A (100) slab of Ba2CdB2O6 (thickness ~8 Å, Pb replacing the outermost Ba atoms) was studied in LDA, where its electron affinity χ equals 3.36 eV.